Simulation summary

ωB97M-V/SMD//B3LYP-D4 predicts that the aqueous oxidation of the Si-Si bond of SiF-Si at a corner of a ten-atom cage cut from silicon and capped with H, as on a (111) face (a cluster model of silicon) by H2SO5 (3 extra waters included explicitly, relative to the preassociated etchant at 1 M, single-step oxidation path) (remark: this method missed its lab check; the change with temperature is unreliable) has a maximum Gibbs energy rise from the reactants or any minimum to a later transition state at 80 °C of 124.2 kJ mol⁻¹, a log10 of the Eyring rate constant per bond (s⁻¹) at 80 °C and 1 M preassociated etchant of -5.5, a maximum Gibbs energy rise from the reactants or any minimum to a later transition state at 130 °C of 134.4 kJ mol⁻¹ and a log10 of the Eyring rate constant per bond (s⁻¹) at 130 °C and 1 M preassociated etchant of -4.5.
ωB97M-V/SMD//B3LYP-D4 gives the splitting of the germanium model compound GeH₂(OH)-GeH₃ at the Ge-Ge bond by the NH₂O⁻ anion in water (associative pathway, 3 additional explicit waters, etchant concentration 1 mol/L) (remark: this method missed its lab check; the change with temperature is unreliable; ωB97M-V's barriers for Ge and SiGe are far above those from measured etch rates) a maximum Gibbs energy rise from the reactants or any minimum to a later transition state at 80 °C of 85.3 kJ mol⁻¹ and a log10 of the per-bond transition state theory rate in s⁻¹ at 80 °C in 1 M etchant of 0.2.